Simulation summary

amorphous HfAl2O5, reaction Hf-O + NH3 → Hf-NH2 + H-O of one molecule with one Hf-O bond, at one 1.95 Å bond picked for a low transition state, with the attacked Hf bonded to 6 O, and the leaving O to 1 Al and 1 Hf at an angle of 161° to the bond
functional: PBE0-D3(BJ) on r2SCAN+rVV10 geometries
remark: a learned potential made the glass
theoretical HOMO–LUMO gap at Γ of the initial molecule-free cell: 6.58 eV
theoretical Γ–Γ gap of the periodic cell at the reactant-complex geometry: 6.35 eV

HfZrO4 [Pc], Cr on Hf's site, polar orthorhombic phase, Hf and Zr in alternate (001) planes, charge +1, spin 1/2, about C1 symmetry, nucleus: O with 1 Cr at 1.94 Å, 2 Zr at 2.17 to 2.30 Å and 1 Hf at 2.41 Å, 1.94 Å from the atom with the most spin
functional: r2SCAN on HSE06 geometries
remark: may be spin-contaminated; in a test radical the isotropic part was over 25% off the all-electron value
a_iso(¹⁷O): 0.54 MHz
anisotropic ¹⁷O hyperfine coupling constant b (A∥ = a + 2b): -5.89 MHz

alpha-Al2O3 [R-3c], Hf on Al's site next to Hf on Al's site, charge -2, atom: Hf with 6 O at 2.02 to 2.27 Å, part of the defect
functional: r2SCAN ΔSCF
remark: such values missed their lab check, which had only other elements; the frozen core may make Hf's shifts 10 to 20% too large
initial-state contribution to the Hf 4f core-level shift relative to substitutional Hf on the Al site in charge state +1: -3.79 eV

non-crystalline SiOₓ of composition x = 1.75 (Si40O70 cell), reaction Si-Si + NH3 → Si-NH2 + H-Si of one molecule with one Si-Si bond, one site selected for a low-lying transition state, d(Si–Si) = 2.37 Å, attacked Si with 2 O and 2 Si neighbors, leaving Si with 3 O and 1 Si, ∠ at the latter = 103°, 112° and 117° from this bond
functional: r2SCAN+rVV10
remark: this method missed its lab check on reaction energies; the glass is a bond-switching model; other bonds change too
energy of the product minus that of the free molecule plus the empty glass: -0.27 eV

Si–O bond cleavage in Si(OSiH3)(OH)2-OH (a cluster model of SiO2) by H2PO4⁻ in aqueous solution, microsolvated by 3 extra waters, 1 mol/L etchant, associative route
functional: r2SCAN-D4/SMD//B3LYP-D4
remark: this method missed its lab check
product-complex free energy at 25 °C, referenced to the free reactants: -6.4 kJ/mol

W/o-HfO2/W stack in short circuit ((001)-oriented Pca2_1 film, (110)-oriented metal), 8 cation planes thick, bcc W strained to fit the film, abrupt single-domain model, polarization counted from cubic fluorite, with 1/2 O removed for each outermost cation at its top interface, polarized toward the top interface, at the interface that the polarization points away from
functional: r2SCAN+rVV10
remark: not checked against measurements
O(film)–W(electrode) contacts per unit interface area: 19.1 per nm²
length of the shortest contact between oxygen in the film and tungsten in the electrode: 2.07 Å
mean contact distance d(O_film–W_electrode): 2.19 Å
Hf(film)–W(electrode) contacts per unit interface area: 28.0 per nm²
length of the shortest contact between hafnium in the film and tungsten in the electrode: 2.91 Å
mean contact distance d(Hf_film–W_electrode): 3.42 Å

single interstitial Al atom in a-Ge2As3Se5, in charge state +1, mean value across supercells
functional: r²SCAN
remark: not checked against measurements; a learned potential made the glass; a saddle is unconfirmed; the guest binds to a flaw of the glass in some cells; a lower path may be missing
overall barrier to travel 10 Å from the most stable position: 2.64 eV

reaction Hf(CH3OH)(MeCp)2(NH2)* → Hf(MeCp)2(NH2)* + CH3OH* on Hf/N-terminated HfN(100)
functional: optB88-vdW//rev-vdW-DF2
remark: the same calculation in rev-vdW-DF2 missed its lab check
Ea from the adsorbed reactant: 0.54 eV

interstitial H near the interface of SiO2 on Si0.75Ge0.25(110) strained to Si, within amorphous SiO2, 0.4 Å off interface 1, attached to 1 Si in charge state q = +1, to 1 Si in charge state q = -1
functional: HSE06
remark: one site in one model; one charge is only metastable; this method missed its lab check; includes rebonding
vertical trap level above EV of Si0.75Ge0.25, charge state 0 → +1: -0.17 eV
E(q = +1, geometry of q = 0) − E(q = +1, relaxed geometry): 1.22 eV
ΔQ between the relaxed geometries of charge states +1 and 0: 10.4 amu^½ Å

BH2 adsorbed at Ir(111) with 2.5 nm⁻² of pre-adsorbed Me-amd, 1.61 nm² cell, Me-amd: N,N'-dimethylacetamidinate
functional: RPBE//rev-vdW-DF2
remark: the same calculation in rev-vdW-DF2 missed its lab check on clean surfaces
reaction energy of formation from gaseous BH3 and gaseous H2: -1.39 eV

bare amorphous InGaZnO4, etch step *InCl + HCl(g) → *InCl-Cl + H (on 1 O) (HCl splitting its H-Cl bond; once the site has reacted with 1 HCl), at a site with one In that starts bonded to O at 1.96, O at 2.01, O at 2.13 and O at 2.22 Å, 1.16 nm² cell
functional: r2SCAN+rVV10
remark: one patch of a glass that a learned potential made; the reference surface relaxed to a lower form; the saddle may be that of another motion; the site starts with other ligands than the equation's; charges from the smooth valence density
overall Bader (AIM) charge on the atoms of gas-phase origin at the TS geometry: 0.05 e

bixbyite Y2O3, Si substitutional on Y, 6-fold O-coordinated Y site, mean distance 2.28 Å, total magnetic moment 0 μB for q = +1 and 1 μB for q = 0
functional: HSE06
remark: one charge is never the lowest (negative U); the carrier changes its orbital on the way; from an extrapolated curve; such barriers missed their lab check, and real ones can be far lower
classical e⁻ capture barrier (CCD curve crossing, q_initial = +1): 0.03 eV

InGaZnO4 (R3m) with S on 1.56% of the O sites (7.7×10²⁰ cm⁻³), crystal with Ga and Zn in separate layers, periodic array of neutral dopants, site beside 1 Ga and 3 Zn, at the undoped r2SCAN lattice, site symmetry 3m, no spin-orbit coupling
functional: TASK on r2SCAN geometries
remark: not checked against measurements; another form is close in energy, and other methods may prefer it
theoretical energy gap between the highest occupied and lowest unoccupied bands of the doped cell on the k-point mesh: 2.531 eV

amorphous In-Ga-Zn oxide (In:Ga:Zn = 1:1:2), Ga atom (with a share of the trapped electrons; neighbours O at 1.92, 1.94 and 1.95 Å; nearest metal Zn at 2.51 Å; 1.69 Å from the defect) at an O vacancy holding one H (charge -1; as H on metal; the missing O was bonded to 1 Ga and 2 Zn; nearest metals Zn at 1.6 Å, Ga at 1.7 Å, Zn at 2.1 Å, Zn at 3.2 Å and Ga at 3.3 Å)
functional: r²SCAN
remark: such values missed their lab check; a learned potential made the glass; it may ionize in a larger cell; metals trap two of the electrons, and in HSE06 such forms are almost never as stable as charge +1
⁷¹Ga quadrupole coupling C_Q (eQV_zz/h): -26.6 MHz
asymmetry parameter η of the electric field gradient tensor: 0.21

dissociation of adsorbed HCOOH into adsorbed HCOO and H on N(CH3)2-precovered Mo(110) (4.5 N(CH3)2 per nm²), periodic surface cell of 1.12 square nanometres
functional: optB88-vdW//rev-vdW-DF2
remark: the same calculation in rev-vdW-DF2 missed its lab check on clean surfaces' barriers; the layer rearranges into a higher form than its reference, and a lower one may exist; the barrier may be too high, as the path starts above the reactants' lowest state
Ea from the adsorbed reactant: 0.43 eV

O vacancy with added 2 Cl near the interface of SiO2 on Si(001) (model 2), at a depth of 0.8 Å in the Si from interface 1
functional: r²SCAN
remark: one site in one model; includes a wider rearrangement of the stack; not checked against measurements
reaction energy ΔE for passivation with a reservoir of Cl2 molecules (Fermi level in the middle of the silicon band gap, negative when exothermic): -3.03 eV
passivation reaction energy (negative if exothermic) from 2 HCl, releasing H2 (Fermi level at mid-gap of Si): -1.10 eV

bare Ag(111), ordered monolayer of the alkyne C8H6 (R-C≡CH → RCC* + ½ H2, R = phenyl)
functional: BEEF-vdW on rev-vdW-DF2 geometries
remark: this kind of calculation missed its lab check
optimal packing density among 3.47, 3.97 and 4.63 (lowest energy per molecule): 4.63 molecules/nm²

gas-phase ion-pair formation e⁻ + Ge(hmds)(OH) → Ge(hmds)⁺ + OH⁻ + e⁻, hmds: bis(trimethylsilyl)amido
functional: r2SCAN-D4//ωB97X-D3(BJ)
remark: not checked against measurements
thermodynamic threshold (T = 0 K): 8.39 eV

amorphous indium gallium oxide with an atomic In:Ga ratio of 1:2, In atom (bonded to 6 O at 2.08 to 2.45 Å), melt-quench model no. 5, without defects
functional: LAK on r2SCAN geometries
remark: such values missed their lab check, which had only other elements; a learned potential made the glass
C_Q (e²qQ/h) of ¹¹⁵In: -258 MHz

the reaction CH3CH(CH3)OH* → CH3C(CH3)OH* + H* on Ru(0001) precovered with 3.1 Me-amd per nm², 1.59 nm² cell, Me-amd: N,N'-dimethylacetamidinate
functional: optB88-vdW//rev-vdW-DF2
remark: the same calculation in rev-vdW-DF2 missed its lab check on clean surfaces' barriers; the barrier may be too high, as the path starts above the reactants' lowest state; it binds differently on the clean surface; the clean surface's cell may differ in width
ETS(covered) − ETS(clean), both relative to the gas phase: 1.22 eV

monoclinic HfO2 [P21/c], W on Hf's site next to interstitial H, charge -1, spin 1, about C1 symmetry, nucleus: Hf with 7 O at 2.03 to 2.27 Å, 3.3 Å from the atom with the most spin
functional: r2SCAN on HSE06 geometries
remark: hardly checked against measurements for such a metal; the isotropic part lacks core polarization
isotropic hyperfine coupling constant of ¹⁷⁷Hf: 11.9 MHz
¹⁷⁷Hf anisotropic hyperfine parameter b (A∥ = a + 2b): 0.33 MHz

amorphous indium gallium oxide with an atomic In:Ga ratio of 1:5, O atom (bonded to 3 Ga; 2.84 Å from the defect) at an O vacancy holding two H (charge 0; as two H on metals; the missing O was bonded to 1 In and 2 Ga; nearest metals Ga at 1.6 Å, Ga at 2.1 Å, In at 2.4 Å, Ga at 3.2 Å and Ga at 3.6 Å)
functional: LAK on r2SCAN geometries
remark: such values missed their lab check; a learned potential made the glass
¹⁷O quadrupole coupling C_Q (eQV_zz/h): 5.17 MHz

H-terminated Ge(100)-(2×1) (one H per dimer atom), etch step (*Ge)2(*GeH)GeBr + HF(g) → (*Ge)2GeBrF + *GeH2 (HF breaking the Ge-Ge dimer bond), lateral cell size: 1.28 nm²
functional: HSE06-D3(BJ)//r2SCAN+rVV10
remark: r2SCAN+rVV10 missed its lab check on barriers
reaction barrier measured from the adsorbed initial state: 1.66 eV
saddle-point energy relative to the separated-reactant asymptote: 1.35 eV
reverse activation barrier: 1.59 eV

hydroxylated monoclinic ZrO2(-111), with 4.5 bridging OH per nm², surface Zr atom (bonded to H and 6 O; 1.2 Å below the adsorbate-free surface's top heavy atom) beside intact adsorbed Si2H6, coverage 0.75 per nm²
functional: PBEsol ΔSCF on r2SCAN+rVV10 geometries
remark: its lab check passed, but had no case like this; a bond of the surface opens; less sure for a transition metal in a compound
Zr 3d5/2 relative binding energy (substrate line set to zero): 0.02 eV